Calculated properties

r2SCAN run on Ca₉Y₂O₁₂(0001) surface [No. 164] finished: surface energy = 1.51 J/m²
r2SCAN run on LiThCu₄(202̄1) surface [No. 186] finished: surface energy = 1.41 J/m²
r2SCAN run on AcAsS(1 0 1̄) surface [No. 12] finished: surface energy = 0.58 J/m²
r2SCAN run on La₂B₈O₁₅(1 1 0) surface [No. 13] finished: surface energy = 0.89 J/m²
r2SCAN+D4 run on AgTe(1 0 1) surface [No. 59] finished: surface energy = 0.29 J/m²
r2SCAN+U+rVV10 run on Cu₂Ti₅O₁₂(2 1 0) surface [No. 14] (remark: perhaps lowered by a distortion) finished: surface energy = 1.45 J/m²
r2SCAN run on RbAcSiO₄(2 1 0) surface [No. 62] finished: surface energy = 0.74 J/m²
r2SCAN+U run on KNiH₉C₂O₁₀(0 1 0) surface [No. 2] finished: surface energy = 0.20 J/m²
r2SCAN run on MgCd2BeS4 [I-4], (001) surface finished: surface energy = 0.77 J/m²
r2SCAN run on CoAlF₆(2 1 1) surface [No. 225] (remark: may be polar) finished: surface energy = 1.83 J/m²
r2SCAN+rVV10 run on C₄N₄S₃(0 2 1) surface [No. 60] finished: surface energy = 0.18 J/m²
PBEsol run on PtReN₂(202̄3) surface [No. 194] finished: surface energy = 2.72 J/m²
r2SCAN run on MnCo₅Pt₄(0 1 0) surface [No. 11] finished: surface energy = 1.66 J/m²
r2SCAN run on Sn(PO₄)F(0 0 1) surface [No. 85] finished: surface energy = 0.54 J/m²
r2SCAN run on Zr₅Ge₃Te(1 0 0) surface [No. 14] finished: surface energy = 0.48 J/m²
r2SCAN run on La₄Pt₉Ga₂₄(0 1 0) surface [No. 12] finished: surface energy = 1.14 J/m²
r2SCAN run on NaWO3 [Im-3], (100) surface finished: surface energy = 1.23 J/m²
r2SCAN run on La8GaAl7O24 [Pm-3m], (210) surface (remark: may be polar) finished: surface energy = 2.05 J/m²
r2SCAN run on CuBe₃(101̄1) surface [No. 160] finished: surface energy = 2.33 J/m²
r2SCAN run on RbNbTeO₆(1 2 1) surface [No. 74] (remark: may be polar) finished: surface energy = 1.01 J/m²
r2SCAN run on full-Heusler LiPd₂Si(1 1 1) surface finished: surface energy = 1.11 J/m²
r2SCAN run on NbPt(1 1 1) surface [No. 47] finished: surface energy = 2.18 J/m²
r2SCAN+U run on KMnO₄ (potassium permanganate) [No. 62], (0 0 1) surface, spin-unpolarized finished: surface energy = 0.16 J/m²
r2SCAN run on NiCrO4 [Cmcm], (111) surface finished: surface energy = 0.79 J/m²